Calculated properties

V_N–2H complex near the interface of Si3N4 on the polar GaN faces, 1.4 Å into the GaN from interface 1, the Ga face, (0001), of GaN against Si3N4
functional: HISS
remark: one site in one model; its depth differs with its charge; not checked against measurements
binding energy (positive if bound) relative to 2 free H atoms (charge +1 before and after): 4.33 eV
binding energy (positive if bound) relative to 2 free H atoms (charge 0 before and after): 3.79 eV

indium vacancy after addition of 2 H in the near-interface region of Al2O3 (amorphous) on In2O3(001) (bixbyite), 3.7 Å into the bixbyite In2O3 from interface 1
functional: r2SCAN
remark: one site in one model; not checked against measurements
binding energy (positive if bound) relative to 2 free H atoms (charge -1 before and after): 10.77 eV
binding energy (positive if bound) relative to 2 free H atoms (Fermi level at the VBM of bixbyite In2O3): 9.98 eV
binding energy (positive if bound) relative to 2 free H atoms (Fermi level at mid-gap of bixbyite In2O3): 10.27 eV
binding energy (positive if bound) relative to 2 free H atoms (Fermi level at the CBM of bixbyite In2O3): 9.23 eV

V_N–2H complex near the interface of Si3N4 on the polar Al0.25Ga0.75N faces, 1.4 Å into the Al0.25Ga0.75N from interface 1, the metal face, (0001), of Al0.25Ga0.75N against Si3N4
functional: HISS
remark: one site in one model; not checked against measurements
binding energy (positive if bound) relative to 2 free H atoms (charge -1 before and after): 3.98 eV
binding energy (positive if bound) relative to 2 free H atoms (Fermi level at the CBM of Al0.25Ga0.75N): 3.98 eV

near-interface O vacancy complexed with 2 H atoms at a-Al2O3/monolayer WSe2, 1.7 Å into the amorphous Al2O3 from interface 1
functional: HSE06+D3(BJ)
remark: one site in one model; includes a wider rearrangement of the stack; not checked against measurements
binding energy (positive if bound) relative to 2 free H atoms (charge +1 before and after): 5.32 eV